Calculated properties

r²SCAN gives tetragonal CsAcF₄ [P4/mmm] (+1% [001] uniaxial strain) a wavenumber of the lowest-lying optical phonon at the Brillouin zone centre (negative if imaginary) of 61.43 cm⁻¹, an average high-frequency dielectric constant of 2.261, a zero-frequency electronic refractive index (directional average) of 1.504 and a n_e − n_o of -0.010.